Calculated properties

- Si vacancy near the interface of a HfO$_{2}$/SiO$_{2}$ stack on Si(110), 0.8 Å into the Si from interface 1, the upper (110) face of Si against SiO2, at a site bonded to 1 O + 3 Si: r²SCAN (remark: one site in one model; one charge is only metastable; includes a wider rearrangement of the stack; the carrier is trapped on other atoms nearby; the same calculation in HSE06 missed its lab check) defect level (0/-1) above E$_{V}$ of silicon 1.01 eV, defect level (-1/-2) above E$_{V}$ of silicon 1.28 eV